DFT results

We ran r2SCAN+rVV10 on a neutral tellurium vacancy in TeO₂ (#15) (Te-rich growth conditions) and found that its ΔEf is 5.8 eV.
When a SrAg₂Si₂(101) slab (#139) (Ag-terminated, with Si beneath and, on the other side, Sr-terminated, with Ag beneath) is calculated with r²SCAN, the mean surface energy γ is 1.07 J/m2 and the mean direction-averaged surface stress (tensile positive) is 0.4 N/m.
We ran r²SCAN on the chlorine-vacancy pair (Cl(O)–V(O)) in alpha-Al₂O₃ (remark: the host may rearrange around Cl_O–v_O(-1)) and found that its transition level ε(1−/0) measured from the VBM is 6.39 eV.
When a neodymium dopant on a mercury site in ordered Hg₀.₅Zn₀.₅Te (#115) is calculated with HSE06 (remark: 4f levels left out), the transition level ε(0/1+) measured from the VBM is 0.97 eV and the transition level ε(0/1+) measured down from the CBM is 0.00 eV.
In the lab, PbI2 (hexagonal, P-3m1) shows a band gap of 2.3 eV (300 K, direct). We ran r2SCAN+rVV10 on 12R-PbI₂ and found that its theoretical Eg is 2.6 eV.
We ran r²SCAN on a Ba₂Pd(AsO₄)₂(001) slab (#12) (O-terminated, with O and Ba beneath, from the bulk band edges) and found that its electron affinity χ is 3.5 eV.
We ran r2SCAN+U on a Sr₃CaMn₂O₈(001) slab (#99) (O-terminated, with Sr, MnO₂ and Ca beneath, from the bulk band edges) and found that its electron affinity χ is 2.6 eV.
When the (101) surface of LaNiRuSi2 (I-4m2) (ending in Ni over Si) is calculated with r²SCAN, the work function φ is 5.0 eV.
When a carbon vacancy in C₂₂H₈F₈ (#2) (2i site at (0.37, 0.57, 0.68)) is calculated with r2SCAN+rVV10 with HSE06 band edges, the ZPL (h⁺ capture at q = -1) is 2.79 eV and the lattice relaxation energy for hole capture by the -1 charge state is 2.07 eV.
We ran r2SCAN with HSE06 band edges on germanium on the zinc site in chalcopyrite ZnGeP₂ and found that its unpaired-electron count n_unp at a net charge of +2 is 0.00, its unpaired-electron count n_unp at a net charge of +1 is 1 and its unpaired-electron count n_unp at a net charge of 0 is 0.00.
When BiCoO(AsO₄) (#2) is calculated with r2SCAN+U, the As–O nearest-neighbor distance is 1.68 Å, the Co–O nearest-neighbor distance is 2.04 Å and the Bi–O nearest-neighbor distance is 2.10 Å.
When C on O's site next to Mg on In's site in bixbyite In2O3 (Ia-3) is calculated with r²SCAN (remark: C_O–Mg_In(+5) may not be converged; C_O–Mg_In(+3) has rearranged away from the named sites), the transition level ε(3+/5+) measured from the VBM is 1.03 eV.